Calculated properties

| formula | symmetry | system | theory | remark | formation energy [eV] |
|---|---|---|---|---|---|
| BaAg3Te3 | R-3 | neutral Te vacancy, 28-atom cell, from the pure elements | DFT-PBEsol | - | 0.84 |
| CaMg8Y3 | P3m1 | neutral C(i) center, 36-atom host supercell, chemical potentials taken from the elemental phases | DFT-HSE06 | doubtful: it includes the strain energy of another functional's geometry | 0.75 |
| Pd3AuSn2Sb6 | R-3 | neutral Pd(i) center, 24-atom host supercell, chemical potentials taken from the elemental phases | DFT-PBEsol | - | 0.39 |
| TaPt | P4/nmm | neutral Pt-on-Ta antisite, 32-atom cell, Pt-rich | TM | doubtful: it includes the strain energy of another functional's geometry | 0.35 |